1. substrate-free Hf₀.₅Zr₀.₅O₂ film 6 cation layers thick, cut parallel to the (101) plane of the tetragonal P42/nmc crystal, indexed on a 3.6 × 3.6 × 5.2 Å cell, Hf and Zr in alternate planes, with 2 H2O taken up on each face, doped with 2 N for O and 1 O vacancy per 45 Å² cell, dopants in the second cation layer at the face with the higher vacuum level before doping: r²SCAN+rVV10 (remark: not checked against measurements; includes a lasting rearrangement of the host) mean Δ(bond vector) far from dopants 0.02 Å